## ordered MoS0.25Se1.75 (space group Pm)
rVV10 results
remark: doubtful
average electron effective mass: 0.63 mₑ

## TeBr2 (space group P42/mnm), at 2 GPa
r2SCAN+D3(BJ) results
unit-cell parameter a: 7.655 angstrom
c: 3.732 angstrom
density: 4.365 g cm⁻³
mean distance to the closest neighbouring atom: 2.765 angstrom
distance from tellurium to the closest atom in its first coordination shell: 2.765 angstrom
maximum first-shell bond length around tellurium: 2.765 angstrom
expt.: TeBr2 (phase not stated) at ambient pressure: density 5.24 g/cm³

## Ag2 Au1 Sn1 (space group Pmm2)
r2SCAN results
theoretical energy gap: 0.0 eV

## Au3 Rb1 S2 (space group C2/m)
PBE results
formation enthalpy: -0.3 eV per atom

## Co1 Fe1 Ni1 (space group P2/m)
revTPSS results
density of states within about 0.2 eV of the Fermi energy: 0.754 states/eV per atom
degree of spin polarisation around E_F: -61.10 %
maximum spin magnetic moment on a single atom: 2.705 μB

## H2 O5 S1 Zn1 (space group P-1), -2.4% (100) biaxial strain
HSE06@PBE results
theoretical direct band gap: 6.760 eV

## Ca4SbBiO (space group I4mm)
PBE results
remark: without LO-TO splitting
highest-frequency Γ mode without LO–TO splitting: 302 cm⁻¹

## Li4AuF5 (space group R-3m)
PET-MAD-S 1.6 (machine-learned potential) results
stiffness matrix element C11: 92.29 GPa
stiffness matrix element C12: 90.59 GPa
stiffness matrix element C13: 34.30 GPa
stiffness matrix element C33: 170.1 GPa
stiffness matrix element C44: -1954 GPa